DFT results

ScPt3Ge in P4mm, constrained to the YPt3Ge lattice | r²SCAN+rVV10 | D(E) averaged from about 0.2 eV below to about 0.2 eV above EF: 0.375 states/eV per atom